monoclinic Mg<sub>2</sub>Zn<sub>2</sub>STe<sub>3</sub> (space group No. 6), As substituting for S, substitution level 1/4 by PBEsol => substitution energy 2.42 eV
B2 ruthenium aluminide (space group No. 221), Y substituting for Ru, substitution level 1/16 by PBEsol => substitution energy 1.49 eV
orthorhombic BTO, Au substituting for Ti, substitution level 1/6 by MACE-MPA-0+D3(BJ) (machine-learned potential) => substitution energy 10.50 eV
monoclinic HfS<sub>3</sub> (hafnium trisulfide) (space group No. 11), Ga substituting for S (site 2 of 3), substitution level 1/24 by PET-MAD-S 1.6+D3(BJ) (machine-learned potential) => substitution energy 1.10 eV
chalcopyrite copper gallium telluride (space group No. 122), Sn substituting for Te, substitution level 1/16 by BEEF-vdW (remark: doubtful: it includes the strain energy of another functional's geometry) => substitution energy 1.28 eV
orthorhombic Cd<sub>2</sub>ZnSe<sub>3</sub> (space group No. 44), Au substituting for Cd, substitution level 1/10 by PET-MAD-S 1.6 (machine-learned potential) => substitution energy 2.19 eV
Ni6CuIn5 (space group P-6m2), Co substituting for Ni, 1 in 18 by PET-OMat-S (machine-learned potential) => substitution energy 0.53 eV
wurtzite zinc selenide, Si substituting for Zn, substitution level 1/18 by r²SCAN+rVV10 => substitution energy 3.17 eV
rhombohedral Zr<sub>2</sub>W<sub>2</sub>C<sub>3</sub> (space group No. 166), Hf substituting for W, substitution level 1/8 by PET-OMat-S (machine-learned potential) => substitution energy -0.81 eV
rhombohedral GeAs<sub>2</sub>Te<sub>4</sub> (space group No. 166), vanadium substituting for Ge, substitution level 1/4 by LDA (remark: doubtful: it includes the strain energy of another functional's geometry) => substitution energy 0.51 eV
tetragonal MgPt<sub>2</sub> (space group No. 141), Zn substituting for Mg, substitution level 1/8 by PBEsol => substitution energy 0.76 eV
tetragonal Sr<sub>3</sub>SiO<sub>5</sub> (tristrontium silicate) (space group No. 130), Se substituting for O (5-fold site), substitution level 1/20 by SCAN+rVV10 (remark: doubtful: it includes the strain energy of another functional's geometry) => substitution energy 3.53 eV
NbMoS<sub>2</sub>Se<sub>2</sub>, Te substituting for S (next to 1 Mo and 2 Nb) in a sheet, substitution level 1/12 by r2SCAN => substitution energy 1.09 eV
zinc-blende indium phosphide, Pd substituting for In, substitution level 1/16 by PBEsol => substitution energy 1.52 eV
Ga2Al3N5 (space group I-4m2), Sn substituting for Al (site 1 of 2), 1 in 15 by HSE06 (remark: doubtful: it includes the strain energy of another functional's geometry) => substitution energy 5.80 eV
InS (space group Pnnm), Ca substituting for In, 1 in 16 by SOGGA11 (remark: doubtful: it includes the strain energy of another functional's geometry) => substitution energy -1.53 eV
trigonal TiMo<sub>2</sub>Si<sub>2</sub>C<sub>5</sub> (space group No. 156), In substituting for Si (site 1 of 2), substitution level 1/8 by HSE06 => substitution energy 2.67 eV
ZrTeS4 (space group Pmn21), P substituting for S (site 1 of 4), 1 in 16 by rev-vdW-DF2 => substitution energy 2.34 eV
laitakarite (Bi<sub>4</sub>Se<sub>3</sub>), Ag substituting for Bi (3-fold site), substitution level 1/16 by TM (remark: doubtful: it includes the strain energy of another functional's geometry) => substitution energy 1.24 eV
K2MoO2S2 (space group C2/c), Sb substituting for S, 1 in 8 by r2SCAN => substitution energy 3.20 eV
ilmenite zinc metastannate, C substituting for Zn, substitution level 1/8 by PBEsol => substitution energy 4.54 eV
Sr3Cu9Al2 (space group C2/m), Fe substituting for Cu (4-fold site), 1 in 18 by r2SCAN => substitution energy 0.66 eV
güggenite (MgCu<sub>2</sub>O<sub>3</sub>), Sb substituting for Mg, substitution level 1/8 by r2SCAN (remark: doubtful: two programs disagree under PBEsol) => substitution energy 3.85 eV
hexagonal CaCo<sub>3</sub>Ga<sub>2</sub> (space group No. 191), Sr substituting for Ca, substitution level 1/6 by PET-OMat-S (machine-learned potential) => substitution energy 0.52 eV
YSI, Cl substituting for S in a sheet, substitution level 1/12 by HSE06 (remark: doubtful: it includes the strain energy of another functional's geometry) => substitution energy 1.35 eV
hexagonal V<sub>2</sub>GaC (space group No. 194), Ir substituting for Ga, substitution level 1/8 by MACE-MPA-0 (machine-learned potential) => substitution energy 0.34 eV
orthorhombic PbSn<sub>3</sub>Te<sub>4</sub> (space group No. 65), Cu substituting for Sn (site 1 of 2), substitution level 1/12 by PBEsol => substitution energy 1.11 eV
monoclinic MgHg<sub>6</sub>Te<sub>7</sub> (space group No. 8), Se substituting for Te (site 7 of 7), substitution level 1/21 by vdW-DF3-opt1 => substitution energy -0.08 eV
stannite CFTS, Mn substituting for Cu, substitution level 1/8 by PET-OMat-S (machine-learned potential) (remark: not the ground state) => substitution energy -0.04 eV
rhombohedral Ag<sub>3</sub>SbSe<sub>3</sub> (space group No. 148), P substituting for Sb, substitution level 1/4 by HSE06 => substitution energy 1.20 eV
hexagonal ZrWMo<sub>2</sub>S<sub>8</sub> (space group No. 187), Re substituting for Mo, substitution level 1/6 by OFR2 (remark: doubtful: it includes the strain energy of another functional's geometry) => substitution energy 1.67 eV
gamma-lithium thiophosphate, N substituting for S (site 2 of 3), substitution level 1/16 by MACE-MPA-0 (machine-learned potential) => substitution energy 1.19 eV